| Formula | Space group | System | Theory | Remark | Electron effective mass m* [m0] | experiment |
|---|---|---|---|---|---|---|
| Cd$_{3}$Zn$_{3}$Se$_{5}$Te | P3m1, #156 | +0.8% biaxial strain in the (0001) plane | PBEsol | - | 0.06 | - |
| YGe2TaO8 | I-4m2 | +4.5% uniaxial strain along [001] | PBEsol | doubtful | 0.45 | - |
| SiC | P3m1 | +1% biaxial strain in the (11-20) plane | LDA | - | 0.35 | unstrained SiC (phase not stated): electron mass 0.6 m_e (mean value) |
| Al$_{2}$B$_{6}$N$_{5}$P$_{3}$ | P3m1, #156 | - | r2SCAN | doubtful | 0.66 | - |